Calculated properties

Formula & Symmetry & Case & Theory & Remark & Result \\
\hline
cubic VCrMnGe & #216 & - & PET-OMat-S (machine-learned potential) & - & atomic volume 12.5 Å^3/atom \\
trigonal Cd$_{3}$Hg$_{3}$S$_{2}$Te$_{4}$ & #156 & - & Stillinger-Weber (force field) & without LO-TO splitting & highest phonon wavenumber at q = 0 (without LO–TO splitting) 339 cm⁻¹ \\
tetragonal Al$_{2}$SSe$_{2}$ & #109 & uniaxial strain ε = -2.4% along [110] & SevenNet-0 (machine-learned potential) & - & atomic volume 27.8 Å^3/atom \\
orthorhombic Ca$_{2}$LaPt$_{2}$PdGa$_{3}$ & #38 & - & HSE12 & - & calculated bandgap 0.00 eV \\
orthorhombic Mg$_{2}$Pb$_{3}$S$_{4}$Se & #44 & - & GGA-PBEsol & - & formation energy -0.67 eV per atom \\
monoclinic In$_{3}$Ga$_{2}$Sb$_{2}$As$_{3}$ & #8 & - & r²SCAN & - & ⟨d$_{NN}$⟩ (Sb site, 4-fold coordination) 2.743 Å \\
AgAuSiSSe2 & P21 & - & SOGGA11-X & doubtful: the result may owe much to the strain of another method's geometry & threshold energy for strong absorption (10 per micrometer) 5.050 eV; spectral reflectance at 589 nm 14.65 %; index of refraction n for 589 nm light 2.240; index of refraction n for 193 nm light 3.193; Im(ñ) at 193 nm 0.969 \\
orthorhombic Cs$_{4}$SrCaMg$_{2}$Bi$_{4}$ & #42 & - & sX-LDA & - & calculated bandgap 0.66 eV \\
orthorhombic GaIn$_{5}$As$_{3}$Sb$_{3}$ & #25 & uniaxial strain ε = +3.6% along [100] & r²SCAN & - & a-axis length 4.584 Å; unit-cell parameter b 13.31 Å; c-axis lattice parameter 6.138 Å; theoretical density 5.472 g cm⁻³; mean NN distance 2.657 Å; shortest Sb nearest-neighbour distance 2.649 Å \\
orthorhombic TaCu$_{3}$ & #59 & - & BEEF-vdW & - & near-Fermi-level density of states (DOS, window half-width ≈ 0.4 eV) 0.392 states/eV per atom \\
rhombohedral BiInS$_{3}$ & #160 & - & PET-OMat-S+D3(BJ) (machine-learned potential) & - & formation energy -0.56 eV per atom \\
As6WO12 & R-3 & - & r²SCAN & doubtful & effective mass of electrons 1.73 mₑ \\
trigonal MnFe$_{2}$Co$_{4}$Pt$_{2}$ & #156 & - & MS0 & - & net magnetic moment μ 1.88 Bohr magnetons per atom \\
orthorhombic WAs & #63 & +3% biaxial strain parallel to (001) & DFT-LDA & - & atomic volume 15.6 Å^3/atom \\
FePtPdNi & Pmm2 & - & MACE-MPA-0 (machine-learned potential) & - & bulk modulus B$_{0}$ 202 GPa \\
orthorhombic AgCu$_{4}$PtSn$_{2}$ & #25 & in the AgCu$_{4}$NiSn$_{2}$ lattice & GGA-PBEsol & - & near-Fermi-level density of states (DOS, window half-width ≈ 0.2 eV) 0.293 states/eV per atom \\